First-principles data

| Compound | Symmetry | Case | Method | Remark | Electron work function [eV] |
|---|---|---|---|---|---|
| (0001)-oriented MnFe3 surface | P6_3/mmc | film thickness 3.9 Å | GGA-PBEsol | doubtful | 5.13 |
| NbVSb4 | Cm | (010) surface, 3.6 Å film | GGA-PBEsol | - | 4.62 |
| (100)-oriented Sc2HfGe2 surface | P4/mbm | film thickness 10.7 Å | AM05 | - | 3.06 |
| (0001)-oriented CdSb2 surface | P-3m1 | film thickness 16.4 Å | LDA | - | 5.07 |
| FeCoNi2 | P-3m1 | (11-20) surface, 4.9 Å film | GGA-PBEsol | - | 4.47 |
| (010)-oriented WMo2Si6 surface | Fmmm | film thickness 7.8 Å | r²SCAN | - | 4.57 |
| (110)-oriented Ti2RuAu surface | P4/mmm | film thickness 10.7 Å | HSE | - | 4.37 |
| Ti5VIr6 | Immm | (001) surface, 6.1 Å film | vdW-DF-cx | - | 3.89 |
| TaSn2S4Se2 | Cm | 2D slab, 2L | r2SCAN+D3(BJ) | doubtful | 5.46 |
| (0001)-oriented Ca3WN3 surface | P6_3/m | film thickness 5.0 Å | HSE | - | 2.85 |
| (110)-oriented Ti4IrAu surface | P4/mmm | film thickness 4.3 Å | LDA | - | 3.74 |
| (100)-oriented U2Fe2Sn surface | P4/mbm | film thickness 10.8 Å | HSE | - | 3.40 |
| MgLaNiAl | - | slab cut parallel to the (110) plane, ~8 Å thick, indexed on the ordered crystal's axes, outermost Al replaced by Ga | WC | - | 3.61 |
| Mg3PdGa2Al3 | P-62m | (10-10) surface, 5.9 Å film | r²SCAN | - | 3.98 |
| (100)-oriented SrNiSiN surface | P4/nmm | film thickness 3.7 Å | v2-sregTM | - | 2.72 |
| (001)-oriented YWN2 surface | Pnma | film thickness 15.6 Å | HSE | doubtful | 4.26 |
| Sc5SiS5 | C2/m | (100) surface, 16.5 Å film | r²SCAN | - | 3.65 |
| (100)-oriented UGeTe surface | I4/mmm | film thickness 6.1 Å | LDA | - | 4.07 |
| (100)-oriented BaPt4Si4 surface | I4/m | film thickness 8.4 Å | HSE | - | 4.14 |
| (001)-oriented Ba2AgO4 surface | I4/mmm | film thickness 19.3 Å | HSE12s | - | 3.72 |
| (110)-oriented HgSb2 surface | I4_1/amd | film thickness 10.3 Å | rMS-RPBEl | - | 4.28 |
| (100)-oriented Pd7Ni5 surface | C2/m | film thickness 5.4 Å | r²SCAN | - | 4.84 |
| SrCu2As2 | - | slab cut parallel to the (100) plane, ~11 Å thick, indexed on the ordered crystal's axes, outermost Cu replaced by Ag | GGA-PBEsol | - | 3.95 |
| (010)-oriented ZrTi2WN2 surface | Amm2 | film thickness 6.9 Å | r²SCAN | - | 3.69 |